First-principles data

Q: What does DFT-LDA give for CsISO2 (Cm) (remark: doubtful: it includes the strain energy of another functional's geometry)?
A: The mixing energy relative to CsIO₃ and CsIS₃ in the R3m structure is 92.27 meV per atom.